Calculations on the reaction IrO(MeCp)* → IrO* + (MeCp)* on Ir(111) with harmonic transition-state theory on optB88-vdW//rev-vdW-DF2 (remark: the same calculation in rev-vdW-DF2 missed its lab check on barriers; the path may rise further; only an estimate, as no saddle converged) yield a log10(kf/s⁻¹) at 200 °C of 4.2, a log10(kf/s⁻¹) at 300 °C of 6.0, a log10(kf/s⁻¹) at 400 °C of 7.2 and a base-10 logarithm of the per-site reverse rate constant in s⁻¹ at 300 °C and unit coverages of 1.0.
Calculations on the surface reaction between RuCl4* and BH2* giving RuCl3* and BH2Cl* on ruthenium (0001) with harmonic transition-state theory on optB88-vdW//rev-vdW-DF2 (remark: the same calculation in rev-vdW-DF2 missed its lab check on barriers; further bonds break past the saddle) yield a log10 of the site-normalized forward rate constant in s⁻¹ at unit coverages, 200 °C of 7.2, a log10 of the site-normalized forward rate constant in s⁻¹ at unit coverages, 300 °C of 8.3, a log10 of the site-normalized forward rate constant in s⁻¹ at unit coverages, 400 °C of 9.0 and a base-10 logarithm of the per-site reverse rate constant in s⁻¹ at 300 °C and unit coverages of 10.8.
Calculations on the step in which adsorbed MoI2 and adsorbed H react to give adsorbed MoI and adsorbed HI on Mo(110) with harmonic transition-state theory on rev-vdW-DF2 (remark: this method missed its lab check on barriers; a bond is so stretched that an adsorbate may be little more than its pieces; no saddle, and the path may rise further) yield a log10 of the site-normalized forward rate constant in s⁻¹ at unit coverages, 200 °C of -11.7, a log10 of the site-normalized forward rate constant in s⁻¹ at unit coverages, 300 °C of -7.2 and a log10 of the site-normalized forward rate constant in s⁻¹ at unit coverages, 400 °C of -4.0.
Calculations on the reaction Si2H6* + I* → SiH3SiH2* + HI* on Si-terminated TaSi2(10-12) precovered with 6.5 I per nm² (periodic surface cell of 1.53 square nanometres) with harmonic transition-state theory on rev-vdW-DF2 (remark: this method missed its lab check on clean surfaces' barriers; the surface itself rearranges; an adsorbed state may be short-lived; the barrier may be too high, as the path starts above the reactants' lowest state; the layer rearranges into a higher form than its reference, and a lower one may exist; the search may have missed a lower arrangement of the layer; only an estimate, as no saddle converged) yield a log10 of the site-normalized forward rate constant in s⁻¹ at unit coverages, 200 °C of -18.1, a log10 of the site-normalized forward rate constant in s⁻¹ at unit coverages, 300 °C of -13.2, a log10 of the site-normalized forward rate constant in s⁻¹ at unit coverages, 400 °C of -9.8 and a base-10 logarithm of the per-site reverse rate constant in s⁻¹ at 300 °C and unit coverages of -6.1.
Calculations on the reaction of adsorbed WO(OH)Cl2 with adsorbed H to form adsorbed WOCl2 and adsorbed H2O on the Si-terminated (112) surface of WSi2 in the tetragonal structure with harmonic transition-state theory on optB88-vdW//rev-vdW-DF2 (remark: the same calculation in rev-vdW-DF2 missed its lab check on barriers; the surface itself rearranges; the saddle is only one stage's, and another may be higher; DFT didn't follow the whole path) yield a log10 of the site-normalized forward rate constant in s⁻¹ at unit coverages, 200 °C of -8.1, a log10 of the site-normalized forward rate constant in s⁻¹ at unit coverages, 300 °C of -4.0 and a log10 of the site-normalized forward rate constant in s⁻¹ at unit coverages, 400 °C of -1.0.
With harmonic transition-state theory on r2SCAN+rVV10//rev-vdW-DF2, we obtain for SiF3CH3* → CH3* + SiF3* on Ni-terminated δ-Ni2Si(100) (b < a < c) (remark: the same calculation in rev-vdW-DF2 missed its lab check on barriers) a log10(kf/s⁻¹) at 200 °C of 4.7, a log10(kf/s⁻¹) at 300 °C of 5.8, a log10(kf/s⁻¹) at 400 °C of 6.7, a base-10 logarithm of the per-site reverse rate constant in s⁻¹ at 300 °C and unit coverages of 4.4 and a log10 of the reactive uptake coefficient per gas-surface collision at T = 300 °C of -4.9.
With harmonic transition-state theory on r2SCAN+rVV10//rev-vdW-DF2, we obtain for the reaction Ti(Cp)* + H* → Ti* + CpH* on N/Ti-terminated TiN(100) (remark: the same calculation in rev-vdW-DF2 missed its lab check on barriers; a lower minimum lies just before the saddle) a log10 of the site-normalized forward rate constant in s⁻¹ at unit coverages, 200 °C of -15.2, a log10 of the site-normalized forward rate constant in s⁻¹ at unit coverages, 300 °C of -10.2 and a log10 of the site-normalized forward rate constant in s⁻¹ at unit coverages, 400 °C of -6.6.
Calculations on splitting of Rh(C2H4)F5* into co-products RhF5* and C2H4* on the (111) face of rhodium with harmonic transition-state theory on RPBE//rev-vdW-DF2 yield a log10(kf/s⁻¹) at 200 °C of -1.6, a log10(kf/s⁻¹) at 300 °C of 1.2, a log10(kf/s⁻¹) at 400 °C of 3.2 and a base-10 logarithm of the per-site reverse rate constant in s⁻¹ at 300 °C and unit coverages of 1.3.
Calculations on the reaction Ti(CH3CH(CH2)CH3)CpCl2* + H* → TiCpCl2* + CH3CH(CH3)CH3* on Al-terminated Al3Ti(110) with harmonic transition-state theory on optB88-vdW//rev-vdW-DF2 (remark: the same calculation in rev-vdW-DF2 missed its lab check on barriers) yield a log10 of the site-normalized forward rate constant in s⁻¹ at unit coverages, 200 °C of 5.1, a log10 of the site-normalized forward rate constant in s⁻¹ at unit coverages, 300 °C of 6.5, a log10 of the site-normalized forward rate constant in s⁻¹ at unit coverages, 400 °C of 7.5 and a base-10 logarithm of the per-site reverse rate constant in s⁻¹ at 300 °C and unit coverages of -5.8.
With harmonic transition-state theory on r2SCAN+rVV10//rev-vdW-DF2, we obtain for Ta(NH)Br* + HBr* formation from Ta(HBr)(NH)Br* on the (10-11) plane of ε-TaN with a terminating N layer (remark: the same calculation in rev-vdW-DF2 missed its lab check on barriers; the saddle is mainly another motion than the bond's breaking; further bonds break past the saddle) a log10(kf/s⁻¹) at 200 °C of 7.0, a log10(kf/s⁻¹) at 300 °C of 7.9, a log10(kf/s⁻¹) at 400 °C of 8.6 and a base-10 logarithm of the per-site reverse rate constant in s⁻¹ at 300 °C and unit coverages of 4.3.
Calculations on the cleavage of adsorbed SiHBr into adsorbed SiBr and one H adatom on the Si-terminated (021) face of TiSi2 in the C49 structure (lattice constants ordered a < c < b) with harmonic transition-state theory on rev-vdW-DF2 (remark: this method missed its lab check on barriers) yield a log10(kf/s⁻¹) at 200 °C of 11.3, a log10(kf/s⁻¹) at 300 °C of 11.6, a log10(kf/s⁻¹) at 400 °C of 11.9 and a base-10 logarithm of the per-site reverse rate constant in s⁻¹ at 300 °C and unit coverages of 7.0.
With harmonic transition-state theory on rev-vdW-DF2, we obtain for the elementary step CHCHCHC* → CHCHC* + CH* on Al3Sc(111) with mixed Al/Sc termination (remark: this method missed its lab check on barriers; a much lower path may exist) a log10(kf/s⁻¹) at 200 °C of -1.3, a log10(kf/s⁻¹) at 300 °C of 1.2, a log10(kf/s⁻¹) at 400 °C of 3.0 and a base-10 logarithm of the per-site reverse rate constant in s⁻¹ at 300 °C and unit coverages of 5.5.
With harmonic transition-state theory on RPBE//rev-vdW-DF2, we obtain for the surface reaction H2_ads + Cl_ads → HCl_ads + H_ads on Cu(111) a log10 of the site-normalized forward rate constant in s⁻¹ at unit coverages, 200 °C of -0.7, a log10 of the site-normalized forward rate constant in s⁻¹ at unit coverages, 300 °C of 1.1, a log10 of the site-normalized forward rate constant in s⁻¹ at unit coverages, 400 °C of 2.3 and a base-10 logarithm of the per-site reverse rate constant in s⁻¹ at 300 °C and unit coverages of 7.8.
Calculations on CO2(ad) → CO(ad) + O(ad) on β-Mo2N(001) (Mo/N-terminated) with harmonic transition-state theory on RPBE//rev-vdW-DF2 (remark: the barrier may be too low, as DFT didn't follow the whole path) yield a log10(kf/s⁻¹) at 200 °C of 6.5, a log10(kf/s⁻¹) at 300 °C of 7.7, a log10(kf/s⁻¹) at 400 °C of 8.5, a base-10 logarithm of the per-site reverse rate constant in s⁻¹ at 300 °C and unit coverages of 5.0 and a log10 of the reactive uptake coefficient per gas-surface collision at T = 300 °C of -0.7.
With harmonic transition-state theory on optB88-vdW//rev-vdW-DF2, we obtain for the elementary step H2O* + Cl* → HCl* + OH* on Co/Si-terminated CoSi(100) (remark: the same calculation in rev-vdW-DF2 missed its lab check on barriers; only an estimate, as no saddle converged) a log10 of the site-normalized forward rate constant in s⁻¹ at unit coverages, 200 °C of 7.8, a log10 of the site-normalized forward rate constant in s⁻¹ at unit coverages, 300 °C of 8.5, a log10 of the site-normalized forward rate constant in s⁻¹ at unit coverages, 400 °C of 9.0 and a base-10 logarithm of the per-site reverse rate constant in s⁻¹ at 300 °C and unit coverages of 12.0.
With harmonic transition-state theory on optB88-vdW//rev-vdW-DF2, we obtain for the reaction Pt(MeCp)(CH3)2* → Pt(MeCp)(CH3)* + CH3* on Si-terminated PtSi(011) (axes b < a < c) (remark: the same calculation in rev-vdW-DF2 missed its lab check on barriers; the barrier may be far too high, as the path may not begin at the reactant's lowest pose) a log10(kf/s⁻¹) at 200 °C of 4.7, a log10(kf/s⁻¹) at 300 °C of 6.2, a log10(kf/s⁻¹) at 400 °C of 7.3 and a base-10 logarithm of the per-site reverse rate constant in s⁻¹ at 300 °C and unit coverages of -4.6.
Calculations on CH3CH2CH2CH2(ads) → CH3CH2CH2CH(ads) + H(ads) on the W(110) surface with harmonic transition-state theory on RPBE//rev-vdW-DF2 yield a log10(kf/s⁻¹) at 200 °C of 9.3, a log10(kf/s⁻¹) at 300 °C of 10.0, a log10(kf/s⁻¹) at 400 °C of 10.5 and a base-10 logarithm of the per-site reverse rate constant in s⁻¹ at 300 °C and unit coverages of 5.2.
Calculations on the dissociation of adsorbed Al(N(CH3)2)F2 into adsorbed Al(N(CH3)2)F and F on Al/Co-terminated CoAl(110) with harmonic transition-state theory on RPBE//rev-vdW-DF2 (remark: no saddle was found on the path) yield a log10(kf/s⁻¹) at 200 °C of 6.0, a log10(kf/s⁻¹) at 300 °C of 7.4, a log10(kf/s⁻¹) at 400 °C of 8.5, a base-10 logarithm of the per-site reverse rate constant in s⁻¹ at 300 °C and unit coverages of 11.8 and a log10 of the reactive uptake coefficient per gas-surface collision at T = 300 °C of -1.7.
Calculations on Al(N(CH3)2)Cl(ad) dissociation to Al(N(CH3)2)(ad) + Cl(ad) over IrAl(110) (Al/Ir termination) with harmonic transition-state theory on rev-vdW-DF2 (remark: this method missed its lab check on barriers) yield a log10(kf/s⁻¹) at 200 °C of 4.8, a log10(kf/s⁻¹) at 300 °C of 6.4, a log10(kf/s⁻¹) at 400 °C of 7.5 and a base-10 logarithm of the per-site reverse rate constant in s⁻¹ at 300 °C and unit coverages of 10.9.
Calculations on SiBr2Cl(ads) → SiBr2(ads) + Cl(ads) on hexagonal MoSi2(10-11) (Si termination) with harmonic transition-state theory on RPBE//rev-vdW-DF2 (remark: the surface itself rearranges) yield a log10(kf/s⁻¹) at 200 °C of 9.6, a log10(kf/s⁻¹) at 300 °C of 10.2, a log10(kf/s⁻¹) at 400 °C of 10.6 and a base-10 logarithm of the per-site reverse rate constant in s⁻¹ at 300 °C and unit coverages of 3.4.
Calculations on the reaction SiCl2CH3* → SiClCH3* + Cl* on Co(0001) with harmonic transition-state theory on optB88-vdW//rev-vdW-DF2 (remark: the same calculation in rev-vdW-DF2 missed its lab check on barriers) yield a log10(kf/s⁻¹) at 200 °C of 11.8, a log10(kf/s⁻¹) at 300 °C of 11.9, a log10(kf/s⁻¹) at 400 °C of 11.9 and a base-10 logarithm of the per-site reverse rate constant in s⁻¹ at 300 °C and unit coverages of 7.7.
Calculations on the reaction Al(CH3)(Cp)* → Al(Cp)* + CH3* on Al-terminated Al3Ta(110) with harmonic transition-state theory on optB88-vdW//rev-vdW-DF2 (remark: the same calculation in rev-vdW-DF2 missed its lab check on barriers) yield a log10(kf/s⁻¹) at 200 °C of 8.0, a log10(kf/s⁻¹) at 300 °C of 8.9, a log10(kf/s⁻¹) at 400 °C of 9.4 and a base-10 logarithm of the per-site reverse rate constant in s⁻¹ at 300 °C and unit coverages of 9.4.
With harmonic transition-state theory on RPBE//rev-vdW-DF2, we obtain for Ti(C2H4)I3* decomposition to TiI3* + C2H4* on an Al-terminated γ-TiAl(110) slab (remark: may include the slab's own magnetism) a log10(kf/s⁻¹) at 200 °C of 8.8, a log10(kf/s⁻¹) at 300 °C of 9.7, a log10(kf/s⁻¹) at 400 °C of 10.3 and a base-10 logarithm of the per-site reverse rate constant in s⁻¹ at 300 °C and unit coverages of 13.1.
With harmonic transition-state theory on RPBE//rev-vdW-DF2, we obtain for SiFI_ads → SiF_ads + I_ads on silicon-terminated CoSi2(111) a log10(kf/s⁻¹) at 200 °C of 7.6, a log10(kf/s⁻¹) at 300 °C of 8.5, a log10(kf/s⁻¹) at 400 °C of 9.2 and a base-10 logarithm of the per-site reverse rate constant in s⁻¹ at 300 °C and unit coverages of 5.0.